DFT results

Within HSE06 on r²SCAN geometries, an O atom (bonded to 2 In and 2 Zn at 1.93 to 2.35 Å) in amorphous indium zinc oxide with an atomic In:Zn ratio of 1:2 (defect-free, quenched sample 3) (remark: such values missed their lab check; a learned potential made the glass) is found to have a ¹⁷O C_Q of 1.64 MHz.
Within r²SCAN, an O atom (bonded to 2 Ga and 1 Zn; 3.59 Å from the defect) at interstitial H (charge +1; as a hydroxyl; nearest metals Ga at 2.3 Å, Ga at 2.5 Å, Zn at 2.6 Å, Ga at 2.6 Å and Zn at 3.1 Å) in amorphous gallium zinc oxide with an atomic Ga:Zn ratio of 5:1 (remark: such values missed their lab check; a learned potential made the glass) is found to have a ¹⁷O C_Q of 5.73 MHz and an EFG asymmetry parameter η of 0.28.
Within LAK on r²SCAN geometries, an O atom (neighbours Zn at 2.02 Å (which has 5 O), Zn at 2.05 Å (5 O), In at 2.23 Å (5 O), In at 2.31 Å (6 O); 2.51 Å from the defect) at an O vacancy with one H 2.0 Å away (charge -1; as H on metal; the missing O was bonded to 3 In and 1 Zn; the metals nearest to the vacant site are Zn at 1.5 Å, In at 2.0 Å, In at 2.3 Å, In at 2.8 Å and In at 3.0 Å) in amorphous indium zinc oxide with an atomic In:Zn ratio of 1:1 (remark: such values missed their lab check; a learned potential made the glass; it may ionize in a larger cell; metals trap two of the electrons, and in HSE06 such forms are almost never as stable as charge +1) is found to have a ¹⁷O C_Q of 3.34 MHz and an EFG asymmetry parameter η of 0.46.
An O atom (bonded to 2 In and 2 Ga; 2.66 Å from the defect) at interstitial H (charge -1; as a hydroxyl; nearest metals Zn at 2.4 Å, In at 2.6 Å, In at 2.7 Å, In at 3.0 Å and In at 3.3 Å) in non-crystalline In–Ga–Zn oxide with [In]:[Ga]:[Zn] = 4:1:1 was studied in r²SCAN (remark: such values missed their lab check; a learned potential made the glass; metals trap two of the electrons, and in HSE06 such forms are almost never as stable as charge +1; includes a lasting rearrangement of the glass), where its ¹⁷O C_Q equals 1.86 MHz and its EFG asymmetry parameter η equals 0.53.
Within HSE06 on r²SCAN geometries, an O atom (bonded to 4 In at 2.13 to 2.48 Å) in amorphous indium zinc oxide with an atomic In:Zn ratio of 2:1 (defect-free, quenched sample 8) (remark: such values missed their lab check; a learned potential made the glass) is found to have a ¹⁷O C_Q of 3.85 MHz.
Within r²SCAN, an O atom (bonded to 1 Ga and 2 Zn; 2.54 Å from the defect) at interstitial H (charge -1; as H on metal; nearest metals Zn at 1.7 Å, Zn at 1.8 Å, Zn at 2.3 Å, Zn at 2.4 Å and Zn at 2.7 Å) in amorphous gallium zinc oxide with an atomic Ga:Zn ratio of 1:1 (remark: such values missed their lab check; a learned potential made the glass; usually not the lowest form at this charge; includes a lasting rearrangement of the glass) is found to have a ¹⁷O C_Q of -4.56 MHz and an EFG asymmetry parameter η of 0.86.
An O atom (bonded to 2 In and 2 Zn at 2.12 to 2.14 Å) in non-crystalline In–Ga–Zn oxide with [In]:[Ga]:[Zn] = 3:1:1 (defect-free, quenched sample 8) was studied in HSE06 on r²SCAN geometries (remark: such values missed their lab check; a learned potential made the glass), where its ¹⁷O C_Q equals 2.71 MHz.
An O atom (bonded to 1 In and 2 Ga; 2.72 Å from the defect) at interstitial H (charge -1; as a hydroxyl; nearest metals Ga at 2.4 Å, Ga at 2.5 Å, Ga at 2.5 Å, In at 2.9 Å and Ga at 3.2 Å) in amorphous indium gallium oxide with an atomic In:Ga ratio of 1:2 was studied in LAK on r²SCAN geometries (remark: such values missed their lab check; a learned potential made the glass; metals trap two of the electrons, and in HSE06 such forms are almost never as stable as charge +1), where its ¹⁷O C_Q equals -5.92 MHz.
An O atom (bonded to 3 Ga; 3.19 Å from the defect) at an O vacancy (charge 0; the missing O was bonded to 3 Ga; nearest metals Ga at 2.1 Å, Ga at 2.1 Å, Ga at 2.3 Å, Ga at 3.0 Å and Ga at 3.2 Å) in amorphous Ga2O3 was studied in LAK on r²SCAN geometries (remark: such values missed their lab check; a learned potential made the glass), where its ¹⁷O C_Q equals 5.15 MHz.
An O atom (bonded to 1 Ga and 3 Zn; 3.75 Å from the defect) at interstitial H (charge -1; as a hydroxyl; nearest metals Zn at 2.5 Å, Zn at 2.6 Å, Ga at 2.7 Å, Zn at 2.7 Å and Ga at 2.7 Å) in amorphous gallium zinc oxide with an atomic Ga:Zn ratio of 1:2 was studied in r²SCAN (remark: such values missed their lab check; a learned potential made the glass; metals trap two of the electrons, and in HSE06 such forms are almost never as stable as charge +1; includes a lasting rearrangement of the glass), where its ¹⁷O C_Q equals 1.10 MHz and its EFG asymmetry parameter η equals 0.51.
Within r²SCAN, an O atom (bonded to 3 Ga; 2.47 Å from the defect) at an O vacancy with one H 2.0 Å away (charge -1; as H on metal; the missing O was bonded to 2 Ga and 2 Zn; the metals nearest to the vacant site are Ga at 1.5 Å, Zn at 1.6 Å, Ga at 2.0 Å, Zn at 2.7 Å and Zn at 2.8 Å) in amorphous Ga-Zn oxide (Ga:Zn = 2:1) (remark: such values missed their lab check; a learned potential made the glass; metals trap two of the electrons) is found to have a ¹⁷O C_Q of 5.09 MHz and an EFG asymmetry parameter η of 0.42.
Within LAK on r²SCAN geometries, an O atom (bonded to 4 In; 3.13 Å from the defect) at interstitial H (charge -1; as H on metal; nearest metals In at 1.8 Å, In at 2.8 Å, Zn at 2.9 Å, Ga at 3.2 Å and In at 3.2 Å) in amorphous In-Ga-Zn oxide (In:Ga:Zn = 10:1:1) (remark: such values missed their lab check; a learned potential made the glass; usually not the lowest form at this charge; includes a lasting rearrangement of the glass) is found to have a ¹⁷O C_Q of -1.68 MHz.
An O atom (bonded to 2 Ga and 1 Zn; 3.06 Å from the defect) at an O vacancy (charge +2; the missing O was bonded to 2 In, 1 Ga and 1 Zn; nearest metals In at 2.5 Å, Zn at 2.5 Å, In at 2.6 Å, Ga at 3.1 Å and Ga at 3.1 Å) in non-crystalline In–Ga–Zn oxide with [In]:[Ga]:[Zn] = 3:2:1 was studied in r²SCAN (remark: such values missed their lab check; a learned potential made the glass), where its ¹⁷O C_Q equals 5.53 MHz and its EFG asymmetry parameter η equals 0.52.
An O atom (bonded to 2 Ga and 1 Zn at 1.80 to 2.00 Å) in non-crystalline In–Ga–Zn oxide with [In]:[Ga]:[Zn] = 1:3:2 (defect-free, quenched sample 6) was studied in HSE06 on r²SCAN geometries (remark: such values missed their lab check; a learned potential made the glass; the sign means little, as η is near 1), where its ¹⁷O C_Q equals 5.61 MHz.
Within r²SCAN, an O atom (bonded to 3 In at 2.08 to 2.10 Å) in amorphous indium gallium oxide with an atomic In:Ga ratio of 2:1 (defect-free, quenched sample 5) (remark: such values missed their lab check; a learned potential made the glass) is found to have a ¹⁷O C_Q of 4.45 MHz and an EFG asymmetry parameter η of 0.32.
An O atom (bonded to 1 In and 2 Ga; 3.37 Å from the defect) at interstitial H (charge +1; as a hydroxyl; nearest metals Ga at 2.4 Å, Ga at 2.5 Å, Ga at 2.6 Å, In at 2.8 Å and Ga at 2.8 Å) in amorphous In-Ga oxide (In:Ga = 1:5) was studied in LAK on r²SCAN geometries (remark: such values missed their lab check; a learned potential made the glass), where its ¹⁷O C_Q equals -4.52 MHz.
Within r²SCAN, an O atom (bonded to 3 Ga; 3.90 Å from the defect) at interstitial H (charge -1; as a hydroxyl; nearest metals Ga at 2.4 Å, Ga at 2.5 Å, Ga at 2.6 Å, Ga at 3.0 Å and In at 3.1 Å) in amorphous In-Ga-Zn oxide (In:Ga:Zn = 1:4:1) (remark: such values missed their lab check; a learned potential made the glass; metals trap two of the electrons, and in HSE06 such forms are almost never as stable as charge +1) is found to have a ¹⁷O C_Q of 4.17 MHz and an EFG asymmetry parameter η of 0.68.
An O atom (bonded to 2 In and 2 Zn; 3.63 Å from the defect) at an O vacancy (charge +2; the missing O was bonded to 3 In and 1 Zn; nearest metals In at 2.0 Å, Zn at 2.3 Å, In at 2.4 Å, In at 2.7 Å and In at 3.5 Å) in amorphous indium zinc oxide with an atomic In:Zn ratio of 1:3 was studied in r²SCAN (remark: such values missed their lab check; a learned potential made the glass; includes a lasting rearrangement of the glass), where its ¹⁷O C_Q equals 1.35 MHz and its EFG asymmetry parameter η equals 0.67.
Within LAK on r²SCAN geometries, an O atom (bonded to 4 In; 3.00 Å from the defect) at an O vacancy holding two H (charge +2; as one H on metal and a hydroxyl; the missing O was bonded to 4 In; nearest metals In at 2.1 Å, In at 2.1 Å, In at 2.4 Å, In at 2.6 Å and In at 3.5 Å) in In2O3 in the amorphous state (remark: such values missed their lab check; a learned potential made the glass) is found to have a ¹⁷O C_Q of 1.08 MHz.
Within LAK on r²SCAN geometries, an O atom (bonded to 1 In and 2 Ga; 3.39 Å from the defect) at interstitial H (charge -1; as a hydroxyl; nearest metals Zn at 2.5 Å, Zn at 2.5 Å, Ga at 2.6 Å, Ga at 2.6 Å and Ga at 2.9 Å) in non-crystalline In–Ga–Zn oxide with [In]:[Ga]:[Zn] = 1:2:1 (remark: such values missed their lab check; a learned potential made the glass; metals trap two of the electrons, and in HSE06 such forms are almost never as stable as charge +1; includes a lasting rearrangement of the glass) is found to have a ¹⁷O C_Q of 4.46 MHz.
Within LAK on r²SCAN geometries, an O atom (bonded to 1 In and 2 Zn; 2.93 Å from the defect) at interstitial H (charge -1; as H on metal; nearest metals Zn at 1.7 Å, Zn at 1.7 Å, Zn at 2.1 Å, Zn at 2.6 Å and In at 3.1 Å) in amorphous indium zinc oxide with an atomic In:Zn ratio of 1:5 (remark: such values missed their lab check; a learned potential made the glass; usually not the lowest form at this charge) is found to have a ¹⁷O C_Q of 3.92 MHz.
An O atom (bonded to 2 In and 1 Ga; 2.96 Å from the defect) at an O vacancy with one H 3.7 Å away (charge -1; as H on metal; the missing O was bonded to 1 In and 2 Ga; the metals nearest to the vacant site are In at 1.5 Å, In at 2.0 Å, In at 2.4 Å, In at 3.3 Å and Ga at 3.3 Å) in amorphous indium gallium oxide with an atomic In:Ga ratio of 1:1 was studied in r²SCAN (remark: such values missed their lab check; a learned potential made the glass; it may ionize in a larger cell; metals trap two of the electrons, and in HSE06 such forms are almost never as stable as charge +1), where its ¹⁷O C_Q equals 5.39 MHz and its EFG asymmetry parameter η equals 0.35.
Within r²SCAN, an O atom (bonded to 1 Ga and 2 Zn; 3.47 Å from the defect) at an O vacancy (charge +2; the missing O was bonded to 4 Zn; nearest metals Zn at 2.1 Å, Zn at 2.6 Å, Zn at 2.7 Å, Zn at 2.8 Å and Zn at 3.4 Å) in amorphous gallium zinc oxide with an atomic Ga:Zn ratio of 1:5 (remark: such values missed their lab check; a learned potential made the glass) is found to have a ¹⁷O C_Q of 5.07 MHz and an EFG asymmetry parameter η of 0.21.
An O atom (bonded to 1 In, 1 Ga and 1 Zn; 3.53 Å from the defect) at an O vacancy holding one H (charge -1; as H on metal; the missing O was bonded to 1 In, 2 Ga and 1 Zn; nearest metals Ga at 1.5 Å, Zn at 1.7 Å, In at 2.4 Å, Ga at 2.5 Å and Ga at 2.9 Å) in InGaZnO4 in the amorphous state was studied in r²SCAN (remark: such values missed their lab check; a learned potential made the glass; it may ionize in a larger cell; metals trap two of the electrons, and in HSE06 such forms are almost never as stable as charge +1), where its ¹⁷O C_Q equals 5.56 MHz and its EFG asymmetry parameter η equals 0.25.
An O atom (bonded to 2 Ga and 1 Zn; 3.77 Å from the defect) at interstitial H (charge -1; as H on metal; nearest metals Ga at 1.6 Å, Ga at 2.3 Å, Ga at 2.5 Å, Ga at 2.7 Å and Ga at 3.0 Å) in non-crystalline In–Ga–Zn oxide with [In]:[Ga]:[Zn] = 2:3:1 was studied in r²SCAN (remark: such values missed their lab check; a learned potential made the glass; usually not the lowest form at this charge), where its ¹⁷O C_Q equals 6.01 MHz and its EFG asymmetry parameter η equals 0.75.
Within LAK on r²SCAN geometries, an O atom (bonded to 3 Zn; 3.79 Å from the defect) at interstitial H (charge +1; as a hydroxyl; nearest metals Zn at 2.2 Å, Zn at 2.4 Å, Ga at 2.4 Å, In at 2.7 Å and Zn at 2.8 Å) in non-crystalline In–Ga–Zn oxide with [In]:[Ga]:[Zn] = 1:3:6 (remark: such values missed their lab check; a learned potential made the glass) is found to have a ¹⁷O C_Q of 1.83 MHz.
An O atom (of a hydroxyl; neighbours Zn at 1.93 Å (which has 5 O), In at 2.10 Å (6 O); H at 0.973 Å; 0.97 Å from the defect) at interstitial H (charge +1; as a hydroxyl; nearest metals Zn at 2.6 Å, Ga at 2.8 Å, In at 2.8 Å, In at 2.8 Å and Ga at 2.9 Å) in non-crystalline In–Ga–Zn oxide with [In]:[Ga]:[Zn] = 2:1:3 was studied in r²SCAN (remark: such values missed their lab check; a learned potential made the glass; includes a lasting rearrangement of the glass; the sign means little, as η is near 1), where its ¹⁷O C_Q equals 6.32 MHz and its EFG asymmetry parameter η equals 0.91.
An O atom (bonded to 3 In; 3.89 Å from the defect) at an O vacancy with one H 3.2 Å away (charge -1; as H on metal; the missing O was bonded to 1 In, 1 Ga and 2 Zn; the metals nearest to the vacant site are Ga at 1.5 Å, In at 1.9 Å, Zn at 2.2 Å, In at 3.0 Å and In at 3.6 Å) in non-crystalline In–Ga–Zn oxide with [In]:[Ga]:[Zn] = 2:1:2 was studied in LAK on r²SCAN geometries (remark: such values missed their lab check; a learned potential made the glass; metals trap two of the electrons, and in HSE06 such forms are almost never as stable as charge +1), where its ¹⁷O C_Q equals 4.40 MHz.